Calculated properties

Formula	Symmetry	Functional	Remark	Result
Co3Ag2Cu3	P3m1, No. 156	HSE12s	doubtful: the cell isn't fully relaxed	electronic density of states near the Fermi level (within about 0.2 eV) 0.314 states/eV per atom; spin polarization P close to the Fermi level -25.76 %; largest local spin magnetic moment μ_spin 2.412 μB
NaBaTi2O6	P4/mmm	r²SCAN+SOC	-	electronic density of states near the Fermi level (within about 0.2 eV) 0.498 states/eV per atom
Ga3AlPSb3	R3m, No. 160	r2SCAN	-	electronic density of states near the Fermi level (within about 0.2 eV) 0.031 states/eV per atom
LaZr2N3	I4/mmm, No. 139	PBEsol	-	electronic density of states near the Fermi level (within about 0.2 eV) 0.291 states/eV per atom; G_Hill 117.3 GPa; isotropic Young's modulus in the Voigt–Reuss–Hill (VRH) scheme 293.6 GPa; elastic stiffness c11 332.0 GPa; elastic stiffness c12 154.1 GPa; elastic stiffness c13 97.69 GPa